one Cr atom on free-standing monolayer 1H-MoS2 with one S vacancy in the upper face, at 6% biaxial tension was studied in r2SCAN+rVV10 (remark: this method missed its lab check), where its binding energy at the most stable site, relative to the free atom (positive = bound) equals 3.22 eV, its energy of the transition state for crossing the sheet, with the free atom as zero equals -2.32 eV, its formation energy at the most stable site, referenced to bulk Cr equals 0.53 eV, its saddle-point energy for Cr permeation through the sheet, relative to bulk Cr equals 1.43 eV, its energy of the lowest-energy site referenced to the adatom on the pristine sheet equals -1.03 eV and its energy at the through-sheet saddle point with respect to an adatom on the defect-free sheet equals -0.12 eV.

Within PBEsol on rescaled r2SCAN geometries, the Cu-Cl complex formed by replacing two Mo atoms with one Cu and one Cl in Mo (Im-3m) (108-site supercell, 2.40 Å apart on lattice sites 2.73 Å apart, no shared host neighbours) (remark: the same calculation in r2SCAN missed its lab check on indium's pairs in Cu and Ag) is found to have a pair binding energy (positive when binding is favorable) of 0.103 eV.

The Mn-O pair (Mn on Cu's site and interstitial O) in Cu (Fm-3m) (108-site supercell, 1.90 Å apart, sharing 4 host neighbours, O beside 5 Cu) was studied in RPBE on rescaled r2SCAN geometries (remark: not checked against measurements), where its pair binding energy (positive when binding is favorable) equals 0.485 eV.

Within HSE06-D3(BJ) on r2SCAN+rVV10 geometries, one Br atom on free-standing graphene with a divacancy whose 4 rim atoms each carry one H (remark: barely checked against measurements) is found to have a binding energy at the most stable site (relative to the free atom, positive if bound) of 0.90 eV, an energy relative to ½ Br2, at its deepest site of 0.25 eV and an energy of the deepest site relative to adsorption on the pristine sheet of -0.32 eV.

one Ga atom on a free-standing 1H-WSe2 sheet with an O impurity on one Se site of the upper surface was studied in RPBE on r2SCAN+rVV10 geometries (remark: the same calculation in r2SCAN+rVV10 missed its lab check), where its binding energy at the most stable site, relative to the free atom (positive = bound) equals 0.48 eV, its energy of the transition state for crossing the sheet, with the free atom as zero equals 3.46 eV, its energy of the lowest-energy site referenced to the adatom on the pristine sheet equals -0.01 eV and its energy at the through-sheet saddle point with respect to an adatom on the defect-free sheet equals 3.93 eV.

single P atom on free-standing 1L h-BN with a one-ring hexavacancy was studied in RPBE-D3(0) on r2SCAN+rVV10 geometries (remark: barely checked against measurements), where its binding energy at the most stable site (relative to the free atom, positive if bound) equals 5.36 eV and its energy of the deepest site relative to adsorption on the pristine sheet equals -5.22 eV.

Within r2SCAN+rVV10, one Sr atom on free-standing monolayer 1H-MoSe2 with a vacancy of one Mo and three of its Se neighbours (cut from the upper face) (remark: this method missed its lab check) is found to have a binding energy at the most stable site, relative to the free atom (positive = bound) of 4.40 eV, an energy of the transition state for crossing the sheet, with the free atom as zero of -2.91 eV, a formation energy at the most stable site, referenced to bulk Sr of -2.42 eV, a saddle-point energy for Sr permeation through the sheet, relative to bulk Sr of -0.93 eV, an energy of the lowest-energy site referenced to the adatom on the pristine sheet of -2.94 eV and an energy at the through-sheet saddle point with respect to an adatom on the defect-free sheet of -1.45 eV.

Within HSE06+rVV10 on r2SCAN+rVV10 geometries, Sr adatom on freestanding 1H-MoS2 (monolayer) with one Mo atom substituted by Nb (remark: the same calculation in r2SCAN+rVV10 missed its lab check) is found to have a binding energy at the most stable site, relative to the free atom (positive = bound) of 3.64 eV, an energy of the transition state for crossing the sheet, with the free atom as zero of 5.44 eV, an energy of the lowest-energy site referenced to the adatom on the pristine sheet of -2.06 eV and an energy at the through-sheet saddle point with respect to an adatom on the defect-free sheet of 7.02 eV.

single Re atom on freestanding 1H-MoTe2 monolayer with one Te vacancy in the top Te layer was studied in RPBE on r2SCAN+rVV10 geometries (remark: the same calculation in r2SCAN+rVV10 missed its lab check), where its binding energy at the most stable site, relative to the free atom (positive = bound) equals 4.96 eV and its energy of the lowest-energy site referenced to the adatom on the pristine sheet equals -4.22 eV.

isolated Al atom on a suspended pristine 1T-ZrS2 monolayer was studied in rev-vdW-DF2 on r2SCAN+rVV10 geometries (remark: the same calculation in r2SCAN+rVV10 missed its lab check), where its binding energy at the most stable site, relative to the free atom (positive = bound) equals 2.67 eV.

one B atom on free-standing monolayer h-BN with a six-atom pore (one ring) whose 6 edge atoms are each terminated by one H was studied in rev-vdW-DF2 on r2SCAN+rVV10 geometries (remark: barely checked against measurements; a lower state that displaces an atom of the sheet isn't counted), where its binding energy at the most stable site (relative to the free atom, positive if bound) equals 1.17 eV and its energy of the deepest site relative to adsorption on the pristine sheet equals -0.51 eV.

Within rev-vdW-DF2 on r2SCAN+rVV10 geometries, a single In atom on unsupported pristine monolayer hexagonal BN at 6% equibiaxial tensile strain (remark: the same calculation in r2SCAN+rVV10 missed its lab check) is found to have a binding energy at the most stable site, relative to the free atom (positive = bound) of 0.36 eV and an energy of the transition state for crossing the sheet, with the free atom as zero of 6.40 eV.

The Cu-Cu pair (Cu on Ru's site) in RuAl (Pm-3m) (CsCl type structure, 108-site supercell, 3.08 Å apart, on lattice sites 2.98 Å apart, sharing 4 host neighbours) was studied in RPBE on rescaled r2SCAN geometries (remark: not checked against measurements), where its pair binding energy (positive when binding is favorable) equals 0.019 eV.

lone Mg atom on a substrate-free pristine GaSe single layer was studied in rev-vdW-DF2 on r2SCAN+rVV10 geometries (remark: the same calculation in r2SCAN+rVV10 missed its lab check; a lower state that displaces an atom of the sheet isn't counted), where its binding energy at the most stable site, relative to the free atom (positive = bound) equals 0.19 eV.

The Ti-O pair (Ti on Ru's site and interstitial O) in Ru (P63/mmc) (96-site supercell, 3.13 Å apart, sharing 2 host neighbours, O beside 4 Ru) was studied in DFT (r2SCAN) (remark: not checked against measurements; may not be converged with the k-mesh), where its pair binding energy (positive when binding is favorable) equals 0.022 eV.

Cs adatom on freestanding 1H-MoS2 (monolayer) with one Mo atom substituted by Nb was studied in r2SCAN+rVV10 (remark: this method missed its lab check), where its binding energy at the most stable site, relative to the free atom (positive = bound) equals 4.01 eV, its energy of the transition state for crossing the sheet, with the free atom as zero equals 11.59 eV, its formation energy at the most stable site, referenced to bulk Cs equals -3.24 eV, its saddle-point energy for Cs permeation through the sheet, relative to bulk Cs equals 12.37 eV, its energy of the lowest-energy site referenced to the adatom on the pristine sheet equals -1.84 eV and its energy at the through-sheet saddle point with respect to an adatom on the defect-free sheet equals 13.77 eV.

Within RPBE-D3(0) on r2SCAN+rVV10 geometries, one Br atom on free-standing monolayer h-BN with a four-atom hole (one B and its three neighbours) (remark: barely checked against measurements) is found to have a binding energy at the most stable site (relative to the free atom, positive if bound) of 1.38 eV, an energy relative to ½ Br2, at its deepest site of -0.26 eV and an energy of the deepest site relative to adsorption on the pristine sheet of -0.90 eV.

single Cl atom on free-standing 1H-MoS2 (monolayer), two S vacancies, one per face, at the shortest possible distance was studied in r2SCAN+rVV10 (remark: barely checked against measurements), where its binding energy at the most stable site (relative to the free atom, positive if bound) equals 3.75 eV, its energy relative to ½ Cl2, at its deepest site equals -2.46 eV and its energy of the deepest site relative to adsorption on the pristine sheet equals -2.92 eV.

Within HSE06+rVV10 on r2SCAN+rVV10 geometries, isolated Zr atom on a suspended pristine 1T-PtSe2 monolayer (remark: the same calculation in r2SCAN+rVV10 missed its lab check; at its deepest site the atom has taken the place of one Pt, which it pushed off) is found to have a binding energy at the most stable site, relative to the free atom (positive = bound) of 7.49 eV.

Within rev-vdW-DF2 on r2SCAN+rVV10 geometries, one Ga atom on substrate-free graphene with a V6 hole (one C6 ring removed) and one F attached to each of its 6 rim atoms (remark: the same calculation in r2SCAN+rVV10 missed its lab check; a lower state that displaces an atom of the sheet isn't counted) is found to have a binding energy at the most stable site, relative to the free atom (positive = bound) of 0.90 eV and an energy of the lowest-energy site referenced to the adatom on the pristine sheet of 0.12 eV.

GaS monolayer, free-standing, with one top-side S point vacancy and one Zr atom was studied in HSE06+rVV10 on r2SCAN+rVV10 geometries (remark: the same calculation in r2SCAN+rVV10 missed its lab check; a lower state that displaces an atom of the sheet isn't counted), where its binding energy at the most stable site, relative to the free atom (positive = bound) equals 5.08 eV and its energy of the lowest-energy site referenced to the adatom on the pristine sheet equals -1.80 eV.

Within rev-vdW-DF2 on r2SCAN+rVV10 geometries, 1T-SnS2 monolayer, free-standing, with adjacent upper-face and lower-face S vacancies at minimum separation and one Mg atom (remark: the same calculation in r2SCAN+rVV10 missed its lab check; a lower state that displaces an atom of the sheet isn't counted) is found to have a binding energy at the most stable site, relative to the free atom (positive = bound) of 2.12 eV and an energy of the lowest-energy site referenced to the adatom on the pristine sheet of 0.02 eV.

Within PBEsol on rescaled r2SCAN geometries, the Mn-C pair (Mn on Ir's site and interstitial C) in Ir (Fm-3m) (108-site supercell, 4.32 Å apart, sharing 1 host neighbour, C beside 6 Ir) (remark: not checked against measurements; the functionals find different magnetic states) is found to have a pair binding energy (positive when binding is favorable) of 0.059 eV.

one Ta atom on free-standing pristine monolayer 1H-MoS2, at 6% biaxial tension was studied in RPBE on r2SCAN+rVV10 geometries (remark: the same calculation in r2SCAN+rVV10 missed its lab check), where its binding energy at the most stable site, relative to the free atom (positive = bound) equals 5.37 eV.